- a-Si3N4 [4.3 NH2 + 4.3 NH per nm²] in comparison with a-SiO2 [4.1 OH per nm²], initial uptake of dichlorobis(cyclopentadienyl)hafnium with no inhibitor, precursor at 10 Pa: transition-state theory on r2SCAN+rVV10 (no better than guessing on published processes) (remark: this method missed its lab check on sticking probabilities; first steps on ideal surfaces, not a film's selectivity; one patch of a glass that a learned potential made; the limits are for a further step that takes 1 s or no time; the reference surface relaxed to a lower form; the slab has a lower form; this approach missed its lab check on selectivity; uptake on SiO2 may be too low) lower bound on log10 of the Si3N4:SiO2 uptake-rate ratio at 150 °C -8.2, upper limit of log10 of the uptake rate on Si3N4 over that on SiO2 at 150 °C -6.1